First-principles data

## rhombohedral Re2Co4TlGa (space group R-3m), constrained to the Mn2Co4TlGa lattice
PBE results
DOS near EF (about ±0.2 eV): 1.154 states/eV per atom
spin polarisation of the electronic states near the Fermi level: -4.30 %
largest single-site spin moment (m_max): 1.129 Bohr magnetons

## zinc blende mercury(II) selenide
PBE results
remark: doubtful: it includes the strain energy of another functional's geometry
energy relative to the P3121 phase: -157.9 meV per atom